Computed values

LaNiIrO6 (P312) / DFT (r2SCAN) / magnetization M: 0.00 μ_B/atom
AgCuHgSnS4 (I-4) / r2SCAN+rVV10 / magnetization M: 0.00 μ_B/atom